Al3In2N5 (C2/m), -1% biaxial strain in the (001) plane
functional: PET-MAD-S 1.6+D3(BJ) (machine-learned potential)
strain-induced change in total energy: 2.605 meV/atom
avg. in-plane stress (+ = tension): -4.301 GPa

AgAuZnSiS4 (I-4), -1% biaxial strain in the (001) plane
functional: DFT-PBEsol
strain-induced change in total energy: 0.900 meV/atom
avg. in-plane stress (+ = tension): -0.672 GPa

LaN2OTa (Fmmm), +3% uniaxial strain along [100]
functional: SevenNet-l3i5 (machine-learned potential)
strain-induced change in total energy: 10.32 meV/atom
longitudinal stress in uniaxial tension (+) or compression (−): 8.172 GPa

Al3Hf4Ti (Fmmm), +1.5% biaxial strain in the (001) plane
functional: CHGNet 0.3.0 (machine-learned potential)
strain-induced change in total energy: 2.838 meV/atom
avg. in-plane stress (+ = tension): 1.556 GPa

Al3CeIn5Pd2 (Cm), -1.5% biaxial strain in the (100) plane
functional: PET-OMat-S (machine-learned potential)
strain-induced change in total energy: 3.004 meV/atom
avg. in-plane stress (+ = tension): -1.490 GPa

Cu4GeHg2S4Se4Si (P1), -2.4% biaxial strain in the (010) plane
functional: DFT-r2SCAN
strain-induced change in total energy: 10.44 meV/atom
avg. in-plane stress (+ = tension): -3.161 GPa

AlBa2NbO6 (Fm-3m), +2% biaxial strain in the (111) plane, other dimensions held
functional: SevenNet-l3i5+D3(BJ) (machine-learned potential)
strain-induced change in total energy: 12.64 meV/atom
avg. in-plane stress (+ = tension): 7.492 GPa

GeMgN2 (R-3m), -0.5% uniaxial strain along [1-100]
functional: r2SCAN+D3(BJ)
strain-induced change in total energy: 0.323 meV/atom
longitudinal stress in uniaxial tension (+) or compression (−): -2.237 GPa

Cu4Sn2Sr (I4/mcm), +1.2% biaxial strain in the (001) plane
functional: PET-MAD-S 1.6 (machine-learned potential)
strain-induced change in total energy: 2.565 meV/atom
avg. in-plane stress (+ = tension): 1.824 GPa

Al2CuTi2 (R3m), +2% uniaxial strain along [0001]
functional: PET-OMAD-S (machine-learned potential)
strain-induced change in total energy: 2.980 meV/atom
longitudinal stress in uniaxial tension (+) or compression (−): 2.975 GPa

Pt3V2 (Immm), +3% biaxial strain in the (100) plane, other dimensions held
functional: MACE-MPA-0 (machine-learned potential)
strain-induced change in total energy: 40.26 meV/atom
avg. in-plane stress (+ = tension): 13.63 GPa

S2W, isolated sheet, -0.5% biaxial strain in its plane
functional: PET-OMat-S (machine-learned potential)
strain-induced change in total energy: 0.766 meV/atom
average in-plane stress σ2D (+ tensile, − compressive): -0.842 N/m

Co2HgRhSc4 (R-3m), +2.4% biaxial strain in the (0001) plane
functional: MACE-MPA-0 (machine-learned potential)
strain-induced change in total energy: 8.903 meV/atom
avg. in-plane stress (+ = tension): 3.442 GPa

Ag3PS4 (I-42m), -3% biaxial strain in the (001) plane
functional: PET-MAD-S 1.6 (machine-learned potential)
strain-induced change in total energy: 6.079 meV/atom
avg. in-plane stress (+ = tension): -1.540 GPa

γ-Fe, -1% uniaxial strain along [110]
functional: MEAM (force field)
strain-induced change in total energy: -12.47 meV/atom
longitudinal stress in uniaxial tension (+) or compression (−): 3.670 GPa

wurtzite InSb, +1.12% shear strain between [11-20] and [0001]
functional: PET-MAD-S 1.6 (machine-learned potential)
strain-induced change in total energy: 0.242 meV/atom
shear stress τ: 0.189 GPa

BiO6Pb2Sc (R-3), +1.5% uniaxial strain along [0001]
functional: DFT-PBEsol
strain-induced change in total energy: 1.067 meV/atom
longitudinal stress in uniaxial tension (+) or compression (−): 1.738 GPa

C17H15NO4 (P1), -2% biaxial strain in the (001) plane
functional: rVV10
strain-induced change in total energy: 0.229 meV/atom
avg. in-plane stress (+ = tension): -0.270 GPa

Y2Cu2In (P4/mbm), +1.6% uniaxial strain along [110]
functional: PET-MAD-S 1.6 (machine-learned potential)
strain-induced change in total energy: 1.175 meV/atom
longitudinal stress in uniaxial tension (+) or compression (−): 1.132 GPa

InN3ScY (Imm2), +0.75% uniaxial strain along [001]
functional: DFT-PBEsol
strain-induced change in total energy: 0.573 meV/atom
longitudinal stress in uniaxial tension (+) or compression (−): 2.065 GPa

Cu2Pd3W (P4/mmm), +2% biaxial strain in the (001) plane
functional: EAM (force field)
strain-induced change in total energy: 3.057 meV/atom
avg. in-plane stress (+ = tension): 1.480 GPa

Ga2AlB2P5 (R3m), +1% uniaxial strain along [0001]
functional: PET-OMAD-S (machine-learned potential)
strain-induced change in total energy: 1.122 meV/atom
longitudinal stress in uniaxial tension (+) or compression (−): 2.130 GPa

Cd2Mg6S5Te3 (P3m1), -0.5% biaxial strain in the (0001) plane
functional: SevenNet-0 (machine-learned potential)
strain-induced change in total energy: 0.336 meV/atom
avg. in-plane stress (+ = tension): -0.388 GPa

ζ′-Au5Sn, -4.5% biaxial strain in the (11-20) plane
functional: DFT-r2SCAN
remark: doubtful
strain-induced change in total energy: 19.25 meV/atom
avg. in-plane stress (+ = tension): -1.928 GPa

orthorhombic Ba2In2O5, +0.5% biaxial strain in the (001) plane
functional: PET-OMat-S (machine-learned potential)
strain-induced change in total energy: 0.460 meV/atom
avg. in-plane stress (+ = tension): 0.834 GPa

Cu2O2Sr (I4_1/amd), +1.5% biaxial strain in the (110) plane, other dimensions held
functional: DFT-r2SCAN
strain-induced change in total energy: 4.120 meV/atom
avg. in-plane stress (+ = tension): 3.191 GPa

Ga2Hf3 (P4/mbm), +3% biaxial strain in the (001) plane
functional: r2SCAN+SOC
remark: doubtful
strain-induced change in total energy: 7.047 meV/atom

SrAlGeH (P3m1), +2% biaxial strain in the (10-10) plane, other dimensions held
functional: DFT-r2SCAN
strain-induced change in total energy: 5.667 meV/atom
avg. in-plane stress (+ = tension): 2.331 GPa
reciprocal of the direction-averaged inverse hole effective mass: 0.998 m_e

Ag12In3Ni (P4/mmm), -2.4% uniaxial strain along [001]
functional: MACE-MPA-0 (machine-learned potential)
strain-induced change in total energy: 0.831 meV/atom
longitudinal stress in uniaxial tension (+) or compression (−): -0.561 GPa

AlBN2 (P3m1), +0.75% biaxial strain in the (0001) plane
functional: DFT (LDA)
strain-induced change in total energy: 1.626 meV/atom
avg. in-plane stress (+ = tension): 4.287 GPa

GeMg2O6Si (Cc), -2.4% uniaxial strain along [001]
functional: DFT-PBEsol
strain-induced change in total energy: 4.161 meV/atom
longitudinal stress in uniaxial tension (+) or compression (−): -4.939 GPa

stannite CdCu2GeSe4 (I-42m), -3% biaxial strain in the (100) plane
functional: DFT-r2SCAN
strain-induced change in total energy: 9.436 meV/atom
avg. in-plane stress (+ = tension): -2.150 GPa